r2SCAN+rVV10 run on clean strained-Si (001) surface (2×1, +3.0% in-plane strain), reaction Ge2H6(g) → GeH3* + GeH3* (dissociative adsorption; the two halves go to facing atoms of two dimer rows) at whichever two nearby dimer atoms give the lowest path (bare Si and bare Si), lateral cell area of 2.51 nm² finished: zero-point energy correction to the activation energy from the adsorbed state = 0.00 eV, zero-point energy correction to the transition-state energy relative to the separated reactants = 0.00 eV, zero-point correction to E_ads before reaction = 0.01 eV
r2SCAN+rVV10 run on H-terminated InN(0001) apart from the reaction site, reaction H2(g) + CH3* → H* + CH4(g) (exchange with a surface group; the molecule's H atom bonds to the surface group's C atom, and the rest of the molecule stays on the surface) at a surface In atom, fractional H surface coverage 0.75, In-H at a neighbouring site, slab supercell with 1.30 nm² surface area per side finished: zero-point energy correction to the activation energy from the adsorbed state = 0.01 eV, zero-point energy correction to the transition-state energy relative to the separated reactants = 0.08 eV, zero-point correction to E_ads before reaction = 0.07 eV, change in the reaction energy on including ZPE, for separated reactants going to separated products = 0.14 eV
r2SCAN+rVV10 run on α-cristobalite SiO2(101) with 4.9 single silanols per nm², reaction O-Si(nPr)(OMe)2* + H → O-Si(OMe)2* + C3H8 (ligand's removal by a hydrogen atom; following O-H* + Si(nPr)(OMe)3 → O-Si(nPr)(OMe)2* + MeOH; the grafted Si is bonded to one O of the surface), 1.63 nm² cell finished: zero-point energy correction to the activation energy from the adsorbed state = 0.07 eV, zero-point energy correction to the transition-state energy relative to the separated reactants = 0.08 eV, zero-point correction to E_ads before reaction = 0.01 eV, change in the reaction energy on including ZPE, for separated reactants going to separated products = 0.22 eV
r2SCAN+rVV10 run on monolayer WS2, etch step ClF3(g) → ClF2 (near the surface, with no covalent bond to it) + F (on 1 S), where the ClF2 is held as an anion (ClF3 breaking its Cl-F bond), 1.39 nm² slab model finished: ZPE correction to the activation energy from the adsorbed state = -0.04 eV, ZPE correction to the transition-state energy relative to the separated reactants = -0.03 eV, ΔZPE for reactant adsorption = 0.01 eV, change in zero-point energy from the separated reactants to the product = 0.00 eV
r2SCAN+rVV10 run on H-covered AlN(0001)-2×2 with N adatoms, reaction H* + H* → H2(g) (recombinative desorption) at an adatom and the nearest rest atom (N-H and Al-H), lateral cell size 1.00 nm² finished: zero-point correction to the activation barrier = -0.13 eV, zero-point correction to the reaction energy (to the separated products) = -0.20 eV
r2SCAN+rVV10 run on 0.5 ML O/Mo(110) in the (2×1) phase with O in threefold hollows, reaction Ti(NMe2)4 → Ti(NMe2)3* + NMe2* (dissociative adsorption), lateral cell area of 1.12 nm² finished: zero-point energy correction to the activation energy from the adsorbed state = -0.02 eV, zero-point energy correction to the transition-state energy relative to the separated reactants = 0.02 eV, zero-point correction to E_ads before reaction = 0.03 eV, zero-point vibrational energy (ZPVE) correction to the reaction energy of the product relative to the separated reactants = 0.02 eV
r2SCAN+rVV10 run on β-ZrF4 (-111) surface, ligand transfer F* + Hacac → acac* + HF, which hands acac to a top Zr atom (originally bonded to 6 F), A = 1.80 nm² per surface cell finished: zero-point correction to the activation barrier from the adsorbed state = -0.12 eV, zero-point energy correction to the transition-state energy, relative to the separated reactants = -0.09 eV, ΔZPE of adsorption before reaction = 0.03 eV, zero-point correction to ΔEr, non-interacting reactants to non-interacting products = -0.09 eV
r2SCAN+rVV10 run on otherwise H-terminated 4H-SiC(0001) with bilayer steps, reaction SiH2(g) → SiH2* (addition to dangling bonds; the Si atom bridges the two sites) at two neighbouring atoms of a step's edge (bare C and bare C), lateral cell area of 2.62 nm² finished: zero-point energy correction to the activation energy from the adsorbed state = -0.02 eV
r2SCAN+rVV10 run on Si0.5Ge0.5(100)-(2×1):H (one H per dimer atom), etch step (*GeH)(*Si)2SiF + HF(g) → (*Si)2SiF2 + *GeH2 (HF breaking the Si-Ge dimer bond), reactant geometry at Si: r(Si–F) = 1.62, r(Si–Si) = 2.35 and 2.36, r(Si–Ge) = 2.46 Å, scissile bond 2.46 Å, A_cell = 1.22 nm² (remark: one random arrangement of the alloy) finished: ZPE correction to the activation energy from the adsorbed state = -0.08 eV, ZPE correction to the transition-state energy relative to the separated reactants = -0.01 eV, ΔZPE for reactant adsorption = 0.07 eV, change in zero-point energy from the separated reactants to the product = 0.03 eV
r2SCAN+rVV10 run on clean strained-Si (001) surface (2×1, −1.5% in-plane strain), reaction Bi (second layer) + Si (top layer) → Bi (top layer) + Si (second layer) (direct exchange between the top two layers; the two bonded atoms swap places directly, with no adatom or vacancy to help), lateral cell area of 2.29 nm² finished: zero-point correction to the activation barrier (from an intermediate) = -0.03 eV, zero-point vibrational energy (ZPVE) correction to the reaction energy = 0.02 eV
r2SCAN+rVV10 run on (0001) surface of β-Si3N4 covered by 6.0 NH2 and 6.0 NH per nm², reaction N-H* + SiH3(NSi2H6) → N-SiH2(NSi2H6)* + H2 (first ligand exchange), lateral cell area of 1.50 nm² finished: zero-point energy correction to the activation energy from the adsorbed state = -0.11 eV, zero-point energy correction to the transition-state energy relative to the separated reactants = -0.07 eV, zero-point correction to E_ads before reaction = 0.04 eV, change in the reaction energy on including ZPE, for separated reactants going to separated products = -0.18 eV
r2SCAN+rVV10 run on amorphous Al2O3 with 7.2 OH per nm², reaction O-H* + SiMe3(NMe2) → O-SiMe3* + HNMe2 (first ligand exchange), 1.11 nm² cell (remark: one patch of a glass that a learned potential made; the saddle may be that of another motion) finished: zero-point energy correction to the activation energy from the adsorbed state = 0.04 eV, zero-point energy correction to the transition-state energy relative to the separated reactants = 0.04 eV